Computed values

Formula	Space group	lab value	Theory	Result
AgInS2	#227	AgInS2 (tetragonal chalcopyrite, I-42d): band gap = 1.87 eV	HSE06 hybrid DFT	computed least direct gap 0.79 eV
InBi	F-43m	-	r²SCAN+rVV10	energy of formation -0.04 eV per atom
anatase TiO2	#141	formation enthalpy = -939.7 kJ/mol, or -3.246 eV/atom (anatase, 298 K)	r²SCAN+rVV10	energy of formation -3.37 eV per atom
Ge3WN6	R-3m	-	r2SCAN meta-GGA	computed least direct gap 0.55 eV
NbW3O8	#47	-	DFT (PBEsol)	energy of formation -2.10 eV per atom
Be3WMo2N6	#185	-	r2SCAN meta-GGA	volume 8.8 Å³ per atom
TiCoRhIn	F-43m	-	r2SCAN meta-GGA	density 9.03 g/cm³; energy above competing phases 0 meV/atom; cohesive energy 4.83 eV/atom; states at Fermi level 0.34 per eV per atom
BaMn2Cr2F12	#160	-	r2SCAN meta-GGA	volume 15.2 Å³ per atom
BiCoGaO6	#1	-	r²SCAN+U+rVV10	volume 13.1 Å³ per atom
Ta2O2N	P63/m	-	r2SCAN meta-GGA	volume 11.6 Å³ per atom
CoNiPd4Si3	Amm2	-	r2SCAN meta-GGA	shear modulus 49 GPa; Young's modulus 135 GPa
GeTcO4	#14	-	HSE06 hybrid DFT	computed band gap 2.81 eV
(015) Na3LiCd2Bi2O surface	#71	-	r²SCAN+rVV10	surface energy 0.46 J/m²
(103) ZnSn2Sb2 surface	#141	-	r²SCAN+rVV10	work function 4.48 eV
BeB10CAs2	#8	-	r²SCAN+rVV10	energy of formation -0.06 eV per atom
scheelite-type YAsO4	#88	-	DD-RSH-CAM with spin-orbit coupling	computed excess of the least direct gap over the band gap by DD-RSH-CAM 0.00 eV